Computed values

[rVV10] HfNbPtS6 [P3m1, #156]: density of states within about 0.2 eV of the Fermi level = 0.301 states/eV per atom, shear modulus (Hill average) = 28.46 GPa, Young's modulus (Hill average) = 70.64 GPa, elastic constant C11 = 148.9 GPa, elastic constant C12 = 37.23 GPa, elastic constant C13 = 17.14 GPa
[SevenNet-l3i5 (machine-learned potential)] YCo2SiP [I4mm]: shear modulus (Hill average) = 65.87 GPa, Young's modulus (Hill average) = 171.3 GPa, elastic constant C11 = 232.9 GPa, elastic constant C12 = 94.87 GPa, elastic constant C13 = 107.1 GPa, elastic constant C33 = 202.3 GPa
[DFT (LDA)] K2MgZnSTe2 [Cm, #8]: mean electron effective mass = 0.20 m_e
[DFT-PBEsol] half-Heusler TiPtGe [F-43m, #216], uniaxial [110] strain of +0.75%: static dielectric constant = 24.1
[hybrid DFT (HSE06)] Hg3WN4 [I-42m, #121]: calculated smallest direct gap = 1.538 eV
[DFT (LDA)] ordered Hf0.5Zr1.5Ni [P4mm, #99]: density of states within about 0.2 eV of the Fermi level = 0.911 states/eV per atom
[DFT (LDA)] Cd3Zn5S5Se3 [P3m1]: volume = 21.8 Å³/atom
[PBEsol+DMFT] CsCuF5 [C2/m], on the lattice of CsAgF5: calculated band gap = 0.00 eV
[DFT (LDA)] CsLiTa2O6 [Pmm2] (remark: doubtful: it includes the strain energy of another functional's geometry): formation energy = -2.91 eV/atom
[DFT (LDA)] Ag4S3O3 [P1, #1], biaxial ε∥ = +1%, (100) plane (remark: doubtful: the gap is so narrow that the bands may be crossed or inverted): calculated smallest direct gap = 0.117 eV
[DFT-PBEsol] Hf2Al [I4/mcm, #140], using the Hf2Si cell parameters (remark: without LO-TO splitting): highest zone-center phonon frequency = 446 cm-1
[DFT-PBEsol] Bi2WO6 [Aea2]: lowest optical phonon at the zone centre (negative if imaginary) = -39.29 cm⁻¹, mean electronic relative permittivity = 6.362, long-wavelength refractive index (mean over directions) = 2.522